CrB-type CaSi in Cmcm, (001) surface, 3.9 Å film | revPBE+D3(BJ) (remark: doubtful: it includes the strain energy of another functional's geometry) | surface energy: 1.2 J/m²
ZrSn3Se8, 2D form | GGA-PBE | ionization potential: 6.0 eV